- SnSi5Ge6 (No. 157), P on the Ge site (PGe) (site 3 of 3), substitution level 1/18: PBEsol (remark: doubtful: it includes the strain energy of another functional's geometry) substitutional energy 0.27 eV
- A15 V3Ge (No. 223), In on the Ge site (In_Ge), substitution level 1/8: PET-MAD-S 1.6 (machine-learned potential) substitutional energy 1.93 eV
- Sb2O5 (No. 63), N on the O site (NO) (site 3 of 3), substitution level 1/30: PBE+D3(BJ) substitutional energy 4.08 eV
- TiPt3Si4 (No. 6), As on the Si site (AsSi) (site 1 of 4), substitution level 1/16: SevenNet-l3i5 (machine-learned potential) substitutional energy 0.09 eV
- Li5GaN2Te (No. 123), Sb on the Te site (SbTe), substitution level 1/4: PBE+D3 (remark: doubtful: it includes the strain energy of another functional's geometry) substitutional energy 1.70 eV
- Nb2CN (No. 44), S on the N site (SN), substitution level 1/8: PBE substitutional energy 0.85 eV
- Al4P3As (P-4m2), Ge substituting for P (site 2 of 2), under +1.5% of biaxial strain in the (001) plane, 1 in 12: MACE-MPA-0 (machine-learned potential) substitutional energy 1.86 eV
- ZrTa4C5 (No. 166), Mo on the Zr site (MoZr), substitution level 1/4: r²SCAN substitutional energy 2.57 eV
- HgZn2S3 (No. 186), Al on the Hg site (AlHg), substitution level 1/6: PW91 substitutional energy -1.12 eV
- CaCdF4 (P4/mmm), Na substituting for Cd, 1 in 4: PBE substitutional energy 1.34 eV
- Al6Sb5As (Pm), Te substituting for Sb (site 2 of 5), 1 in 10: PBEsol substitutional energy 0.32 eV
- Si2C3 (No. 119), F on the C site (FC) (site 4 of 4), substitution level 1/30: PBE (remark: doubtful) substitutional energy 1.21 eV
- Heusler TiCo2Sn (Fm-3m), Pd substituting for Co, 1 in 16: PET-OMat-S (machine-learned potential) substitutional energy 0.09 eV
- TiV3O8 (No. 65), Cl on the O site (Cl_O) (site 1 of 3), substitution level 1/16: PBE substitutional energy 2.27 eV
- CaSnF6 (R-3), Ga substituting for Sn, 1 in 4: SevenNet-l3i5 (machine-learned potential) substitutional energy 1.92 eV
- AgAlSe2 (No. 24), Cd on the Ag site (CdAg), -1.5% (100) epitaxial strain, dopant fraction 1/8: r²SCAN substitutional energy 0.84 eV
- ordered Sn0.25Ge0.75S0.25Se0.75 (No. 6), Bi on the Ge site (BiGe) (next to 1 S and 2 Se), substitution level 1/12: r2SCAN+rVV10 substitutional energy 0.59 eV
- Li4NiHg2Sn (No. 160), Co on the Ni site (CoNi), substitution level 1/4: PBEsol substitutional energy 0.77 eV
- KPt2Se3 (No. 166), Cu on the Pt site (CuPt) (6-fold site), substitution level 1/8: PW91 (remark: doubtful: it includes the strain energy of another functional's geometry) substitutional energy 1.57 eV
- NbRuAl2 (No. 119), Pt on the Ru site (PtRu), substitution level 1/8: PBE (remark: doubtful: it includes the strain energy of another functional's geometry) substitutional energy -0.52 eV
- Cd3SSe2 (R3), As substituting for S (site 2 of 2), 1 in 4: MACE-MPA-0 (machine-learned potential) substitutional energy 1.30 eV
- MgCu2-type CaAl2, Sn on the Al site (SnAl), substitution level 1/16: PBEsol (remark: doubtful: it includes the strain energy of another functional's geometry) substitutional energy -0.26 eV
- Ge3SiC (No. 160), Sb on the Si site (SbSi) (site 1 of 2), substitution level 1/8: vdW-DF-C09 (remark: doubtful: it includes the strain energy of another functional's geometry) substitutional energy 1.37 eV
- Hf2ZrS6 (P-3m1), Cl substituting for S (site 1 of 3), 1 in 24: r2SCAN+D3(BJ) substitutional energy -0.20 eV